Task: estimate the PBEsol on HSE06 geometries result for the mean line of the regular Hf atoms inside the amorphous HfO2 in a stack of a-HfO$_2$-coated a-In$_2$O$_3$ (remark: one small model of the interface; the frozen core made Hf's shifts 21% too large in test molecules).
Answer: standard deviation over atoms of the initial-state Hf 4f shift 0.19 eV

Task: estimate the PBEsol on HSE06 geometries result for the mean line of the regular Hf atoms inside the amorphous Hf0.5Zr0.5O2 in a stack of Hf0.5Zr0.5O2/SiO2 on Si(001) (remark: one small model of the interface; the frozen core made Hf's shifts 21% too large in test molecules).
Answer: standard deviation over atoms of the initial-state Hf 4f shift 0.22 eV

Task: estimate the PBEsol on r2SCAN geometries result for the mean line of the regular Hf atoms 3 to 5.5 Å from the metal in the orthorhombic Hf0.5Zr0.5O2 in a stack of orthorhombic Hf0.5Zr0.5O2 between W(001) electrodes (remark: one small model of the interface; the frozen core made Hf's shifts 21% too large in test molecules).
Answer: standard deviation over atoms of the initial-state Hf 4f shift 0.29 eV

Q: What does PBEsol on HSE06 geometries give for the mean line of the regular Hf atoms inside the amorphous HfO2 in a stack of a-HfO$_2$-coated a-In$_3$GaZn$_2$O$_8$ (remark: one small model of the interface; the frozen core made Hf's shifts 21% too large in test molecules)?
A: The standard deviation over atoms of the initial-state Hf 4f shift is 0.27 eV.

Q: What does PBEsol on r2SCAN geometries give for the mean line of the regular Hf atoms 3 to 5.5 Å from the metal in the monoclinic HfO2(010) in a stack of Mo(110)–monoclinic HfO$_2$(010)–Mo(110) junction with O added at an areal density of 5.6 nm⁻² (remark: one small model of the interface; the frozen core made Hf's shifts 21% too large in test molecules)?
A: The standard deviation over atoms of the initial-state Hf 4f shift is 0.20 eV.

Task: estimate the PBEsol on HSE06 geometries result for the mean line of the regular Hf atoms inside the amorphous HfO2 in a stack of HfO$_2$-on-GaAs heterostructure with (110) substrate orientation (remark: one small model of the interface; the frozen core made Hf's shifts 21% too large in test molecules).
Answer: standard deviation over atoms of the initial-state Hf 4f shift 0.19 eV